Pb2OBrF in Cmme
functional: DFT-r2SCAN
n-type DOS effective mass: 0.36 m_e
N$_c$ at 300 K: 5.4e+18 per cm³
splitting between the lowest and second-lowest conduction bands: 0.61 eV
hole effective mass m$_h$*: 1.7 m_e
hole DOS effective mass: 2.8 m_e
effective density of states at the valence band edge at 300 K: 1.2e+20 per cm³

Ir$_4$Au$_2$B$_3$ in Amm2
functional: DFT-r2SCAN
C$_{abs}$/V of a small sphere in water (400–700 nm): 14 μm²/μm³
C$_{abs}$/V of a small sphere in water (700–1350 nm): 6.0 μm²/μm³